At the DFT-PBE level, the (10-10) face of NaCu4S4 (No. 164) shows an E_surf of 0.35 J/m2.
According to our DFT code (PBE), the C-doped Nb Σ3(111) grain boundary has a mean solute segregation energy of -0.412 eV per solute, an embrittlement potency of -0.892 eV per solute, a segregation energy of the least favorably bound solute of -0.412 eV and a GB expansion δz of 0.236 Å.
At the VASP (PBE+U) level, Ca-doped Al4Ga32N36 shows a trap level above the valence band edge of 0.8025 eV, a common logarithm of the hole capture coefficient Ch of -6.06 cm³/s, a peak temperature in the DLTS spectrum of 353 K and an emission energy of 2.24 eV.
According to DFT-r2SCAN, Rh2InSn3 (No. 65) has a magnetic moment per atom of 0.00 Bohr magnetons per atom.